rhenium phosphide ReP$_3$ in Pnma, hole transport by HSE06 with spin–orbit coupling => highest power factor over relaxation time (600 K) 9.9 ×10¹⁰ W/(m K² s)
barium calcium titanium oxide Ba$_3$CaTi$_2$O$_8$ in P-3m1, electron transport by HSE06 with spin–orbit coupling => highest power factor over relaxation time (300 K) 6.6 ×10¹⁰ W/(m K² s), highest power factor over relaxation time (600 K) 19 ×10¹⁰ W/(m K² s), highest power factor over relaxation time (900 K) 32 ×10¹⁰ W/(m K² s)
ordered CdSe$_{0.2}$S$_{0.8}$ in R3m, hole transport by r2SCAN with spin–orbit coupling => highest power factor over relaxation time (900 K) 17 ×10¹⁰ W/(m K² s)
CuInSeS in I2$_1$2$_1$2$_1$, hole transport by HSE06 with spin–orbit coupling => highest power factor over relaxation time (300 K) 14 ×10¹⁰ W/(m K² s), highest power factor over relaxation time (600 K) 42 ×10¹⁰ W/(m K² s), highest power factor over relaxation time (900 K) 68 ×10¹⁰ W/(m K² s)
ordered Cd$_{0.8}$Zn$_{0.2}$O in R3m, hole transport by HSE06 with spin–orbit coupling => highest power factor over relaxation time (300 K) 7.8 ×10¹⁰ W/(m K² s), highest power factor over relaxation time (600 K) 25 ×10¹⁰ W/(m K² s), highest power factor over relaxation time (900 K) 45 ×10¹⁰ W/(m K² s)
Rb$_3$(B$_{12}$H$_{12}$)Cl in R-3m, hole transport by HSE06 with spin–orbit coupling (remark: The holes are so heavy that they may hop rather than move in bands, which the calculation assumes) => highest power factor over relaxation time (300 K) 12 ×10¹⁰ W/(m K² s), highest power factor over relaxation time (600 K) 13 ×10¹⁰ W/(m K² s), highest power factor over relaxation time (900 K) 13 ×10¹⁰ W/(m K² s)
scandium indium oxide Sc$_4$In$_2$O$_9$ in P-3c1, hole transport by HSE06 with spin–orbit coupling => highest power factor over relaxation time (300 K) 18 ×10¹⁰ W/(m K² s), highest power factor over relaxation time (600 K) 28 ×10¹⁰ W/(m K² s), highest power factor over relaxation time (900 K) 31 ×10¹⁰ W/(m K² s)
ordered Bi$_2$Te$_{1.5}$S$_{1.5}$ in R3m, hole transport by HSE06 with spin–orbit coupling => highest power factor over relaxation time (300 K) 3.0 ×10¹⁰ W/(m K² s), highest power factor over relaxation time (600 K) 10 ×10¹⁰ W/(m K² s), highest power factor over relaxation time (900 K) 19 ×10¹⁰ W/(m K² s)
strontium aluminum oxide Sr$_2$Al$_6$O$_{11}$ in Pnnm, hole transport by r2SCAN with spin–orbit coupling (remark: The holes are so heavy that they may hop rather than move in bands, which the calculation assumes) => highest power factor over relaxation time (300 K) 2.5 ×10¹⁰ W/(m K² s), highest power factor over relaxation time (600 K) 1.8 ×10¹⁰ W/(m K² s), highest power factor over relaxation time (900 K) 1.8 ×10¹⁰ W/(m K² s)
TiMo$_2$Se$_4$S$_2$ in P3m1, electron transport by HSE06 with spin–orbit coupling => highest power factor over relaxation time (300 K) 13 ×10¹⁰ W/(m K² s), highest power factor over relaxation time (600 K) 18 ×10¹⁰ W/(m K² s), highest power factor over relaxation time (900 K) 17 ×10¹⁰ W/(m K² s)
Sr$_5$Bi$_2$OS in P4/mmm, electron transport by HSE06 with spin–orbit coupling => highest power factor over relaxation time (300 K) 5.8 ×10¹⁰ W/(m K² s), highest power factor over relaxation time (600 K) 19 ×10¹⁰ W/(m K² s), highest power factor over relaxation time (900 K) 36 ×10¹⁰ W/(m K² s)
Ba(SCN)Cl in P2$_1$/m, electron transport by HSE06 with spin–orbit coupling => highest power factor over relaxation time (600 K) 24 ×10¹⁰ W/(m K² s), highest power factor over relaxation time (900 K) 31 ×10¹⁰ W/(m K² s)
Ge$_3$TeSe$_2$ in P2$_1$/m, electron transport by HSE06 with spin–orbit coupling => highest power factor over relaxation time (300 K) 17 ×10¹⁰ W/(m K² s), highest power factor over relaxation time (600 K) 46 ×10¹⁰ W/(m K² s), highest power factor over relaxation time (900 K) 74 ×10¹⁰ W/(m K² s)
SbS in P-3m1, electron transport by r2SCAN with spin–orbit coupling (remark: The undoped crystal's own electrons and holes change the coefficient by 10 μV/K or more up to 10¹⁹ per cm³ at 300 K, up to 10²⁰ at 600 K and up to 10²⁰ at 900 K, and the second set's often at heavier doping and lower temperature too. Those values hang on the gap, and on giving electrons and holes the same relaxation time. r2SCAN usually makes a gap too narrow. HSE06 gives these bands a gap of 0.05 eV) => highest power factor over relaxation time (300 K) 5.4 ×10¹⁰ W/(m K² s), highest power factor over relaxation time (600 K) 16 ×10¹⁰ W/(m K² s), highest power factor over relaxation time (900 K) 29 ×10¹⁰ W/(m K² s)
titanium tin fluoride TiSnF$_6$ in C2/c, hole transport by r2SCAN with spin–orbit coupling => highest power factor over relaxation time (600 K) 24 ×10¹⁰ W/(m K² s), highest power factor over relaxation time (900 K) 26 ×10¹⁰ W/(m K² s)
PbBi4Te7 in P-3m1, holes by HSE06 with spin–orbit coupling => highest power factor over relaxation time (300 K) 13 ×10¹⁰ W/(m K² s)
Sn$_2$As$_2$Te$_5$ in P-3m1, electron transport by r2SCAN with spin–orbit coupling (remark: The undoped crystal's own electrons and holes change the coefficient by 10 μV/K or more up to 10¹⁹ per cm³ at 300 K, up to 10²⁰ at 600 K and up to 10²⁰ at 900 K, and the second set's often at heavier doping and lower temperature too. Those values, of which some even have their sign reversed, hang on the gap, and on giving electrons and holes the same relaxation time. r2SCAN usually makes a gap too narrow) => highest power factor over relaxation time (300 K) 22 ×10¹⁰ W/(m K² s), highest power factor over relaxation time (600 K) 77 ×10¹⁰ W/(m K² s), highest power factor over relaxation time (900 K) 130 ×10¹⁰ W/(m K² s)
magnesium phosphide MgP$_2$ in Cmce, hole transport by r2SCAN with spin–orbit coupling (remark: The undoped crystal's own electrons and holes change the coefficient by 10 μV/K or more up to 10¹⁸ per cm³ at 900 K, and the second set's often at heavier doping and lower temperature too. Those values hang on the gap, and on giving electrons and holes the same relaxation time. r2SCAN usually makes a gap too narrow. HSE06 gives these bands a gap of 1.30 eV) => highest power factor over relaxation time (with a coefficient of at least 100 microvolt per K, 600 K) 16 ×10¹⁰ W/(m K² s)
hexagonal Cs$_2$NaGaF$_6$, hole transport by HSE06 with spin–orbit coupling (remark: The holes are so heavy that they may hop rather than move in bands, which the calculation assumes) => highest power factor over relaxation time (300 K) 3.5 ×10¹⁰ W/(m K² s), highest power factor over relaxation time (600 K) 4.4 ×10¹⁰ W/(m K² s), highest power factor over relaxation time (900 K) 4.7 ×10¹⁰ W/(m K² s)
Y$_2$Te$_4$O$_{11}$ in C2/c, hole transport by r2SCAN with spin–orbit coupling => highest power factor over relaxation time (600 K) 10 ×10¹⁰ W/(m K² s)
laitakarite (Bi$_4$Se$_3$), hole transport by r2SCAN with spin–orbit coupling (remark: The undoped crystal's own electrons and holes change the coefficient by 10 μV/K or more up to 10²⁰ per cm³ at 300 K, up to 10²⁰ at 600 K and up to 10²¹ at 900 K, and the second set's often at heavier doping and lower temperature too. Those values, of which some even have their sign reversed, hang on the overlap, and on giving electrons and holes the same relaxation time. r2SCAN can close a real gap. HSE06 gives these bands no gap) => highest power factor over relaxation time (300 K) 4.4 ×10¹⁰ W/(m K² s)
Sb$_4$O$_5$Cl$_2$ in P2$_1$/c, hole transport by r2SCAN with spin–orbit coupling => highest power factor over relaxation time (with a coefficient of at least 100 microvolt per K, 600 K) 18 ×10¹⁰ W/(m K² s)
Mg4ZnSe5 in R3m, holes by HSE06 with spin–orbit coupling => highest power factor over relaxation time (600 K) 9.9 ×10¹⁰ W/(m K² s)
BaIrIn4 in Pmma, holes by HSE06 with spin–orbit coupling => highest power factor over relaxation time (600 K) 2.6 ×10¹⁰ W/(m K² s)